Computed values

alpha-cristobalite SiO2 (101) surface carrying 4.9 × 10¹⁴ single silanols/cm², band of the Si-O stretch of O bonded to Hf and Si (mixed with the Hf-O stretch of O bonded to Hf and Si; one mode per cell) at the reacting site before the step O-HfCl3* + tBuOH → O-HfCl2(OtBu)* + HCl (earlier: HfCl4 binds at O-H and loses Cl as HCl), 1.6 nm² surface cell by PBEsol (remark: not checked against measurements) → infrared intensity per cell for polarization perpendicular to the surface 350 km/mol
N2H4 on the Ge(100)-(2×1):Cl surface, one Cl on every dimer atom, undissociated, 0.78 molecules/nm² by r2SCAN+rVV10 → shortest bond from adsorbate N to surface Ge 2.08 angstrom, min. d(H···Cl), H-bond with the adsorbed molecule's N-H as the donor 2.33 angstrom, maximum adsorption-induced N–H bond length change 0.015 angstrom, largest change in N-N bond length on adsorption 0.002 angstrom